Calculated properties

Formula, Symmetry, Functional, Enthalpy of formation [eV atom⁻¹]
Sc4Au4CuAg3, I4mm, PET-MAD-S 1.6 (machine-learned potential), -0.6